First-principles data

non-crystalline HfO₂ with 6.7 surface OH groups per square nanometer, reaction Mo(cht)(CO)3 → Mo(cht)(CO)2* + CO (Mo(cht)(CO)3 = tricarbonyl(cycloheptatriene)molybdenum), 1.19 nm² of surface per supercell by rev-vdW-DF2//r²SCAN+rVV10 (remark: r2SCAN+rVV10 missed its lab check on barriers; one patch of a glass that a learned potential made; the saddle may be that of another motion) -> E_TS − E_IS, with the adsorbed state as initial state (IS) 1.82 eV, E_TS − E(separated reactants) 0.83 eV
pristine W(110), reaction HfCl4 → HfCl3* + Cl* at a full inhibitor layer of phenol (bound by phenol → C6H5O* + ½ H2; 2.7 per nm²), 1.48 nm² periodic slab, gas held at 10 Pa by transition-state theory on optB88-vdW//r²SCAN+rVV10 (remark: not checked against measurements; the product can fall back, so it assumes a further step that takes 1 s; with estimated vibrations) -> log10 of the net turnover frequency in s⁻¹ at 150 °C, neglecting competing reactions -0.2, log10 of the net turnover frequency in s⁻¹ at 250 °C, neglecting competing reactions -2.8, log10 of the net turnover frequency in s⁻¹ at 350 °C, neglecting competing reactions -4.6
methylated a-SiO₂ representing SiOCH, with surface densities of 2.8 nm⁻² for Si-CH₃ and 1.4 nm⁻² for OH, tris(dimethylamino)silane adsorbed on a full inhibitor layer of (dimethylamino)trimethylsilane (bound by SiMe3(NMe2) + H* → SiC3H9* + C2H7N; 0.7 per nm²), 1.45 nm² of surface per supercell by r²SCAN+rVV10 (remark: not checked against measurements; one patch of a glass that a learned potential made; the slab may have a lower form) -> adsorption energy of the intact molecule, negative when bound -0.74 eV
(2×2)-O/Ru(0001) with 1/4 ML of O at hcp sites, MoO2Cl2 adsorbed on a full inhibitor layer of (dimethylamino)trimethylsilane (bound by SiMe3(NMe2) → SiC3H9* + C2H6N*; 1.1 per nm²), less one molecule per cell,, 1.76 nm² of surface per supercell by transition-state theory on optB88-vdW//r²SCAN+rVV10 (remark: not checked against measurements; with estimated vibrations) -> Arrhenius E_a for molecular desorption at 400 °C 1.96 eV, log10 k_des (k_des in s⁻¹) for desorption of the intact molecule at 250 °C -1.8, log10 k_des (k_des in s⁻¹) for desorption of the intact molecule at 400 °C 2.5, log10 k_des (k_des in s⁻¹) for desorption of the intact molecule at 550 °C 5.1
TiN(111), with a full layer of F in the places of the next N, reaction F* + MoOCl4 → Cl* + MoOFCl3, 0.93 nm² cell by r²SCAN+rVV10 (remark: this method missed its lab check on barriers; a lower path may exist; a structure isn't fully relaxed; its electronic state is in doubt; other bonds change too; the path was followed in a higher electronic state; the saddle may be that of another motion) -> E_TS − E(separated reactants) -0.94 eV, greatest barrier out of a local minimum on the reaction path 0.66 eV
pristine Cu(111), reaction [C5H7N2]* + Ru(tmm)(CO)3 → [C5H7N2]Ru(tmm)(CO)2* + CO (Ru(tmm)(CO)3 = tricarbonyl(trimethylenemethane)ruthenium) at a full inhibitor layer of 1,3-dimethylimidazol-2-ylidene (bound by IMe → C5H7N2* + ½ H2; 3.4 per nm²), less one molecule per cell,, 1.48 nm² periodic slab, gas held at 10 Pa by transition-state theory on rev-vdW-DF2//r²SCAN+rVV10 (remark: not checked against measurements; from a constrained structure, not a true saddle; the final products' energy is unknown; with estimated vibrations) -> log10 of the net turnover frequency in s⁻¹ at 150 °C, neglecting competing reactions -35.9, log10 of the net turnover frequency in s⁻¹ at 250 °C, neglecting competing reactions -29.3, log10 of the net turnover frequency in s⁻¹ at 350 °C, neglecting competing reactions -24.7